Compound, Symmetry, Functional, Dissociative adsorption barrier of gas-phase N2 (r2SCAN) [eV], Dissociation barrier of adsorbed N2 (r2SCAN) [eV], r2SCAN saddle-point energy for N2 dissociation [eV], r²SCAN adsorption energy E_ads of molecularly adsorbed N2 [eV], r²SCAN co-adsorption energy of adjacent N2 fragments [eV]
(001) KSrRu4P4 surface, Cmmm, r²SCAN, 1.96, 2.71, 1.96, -0.74, 0.51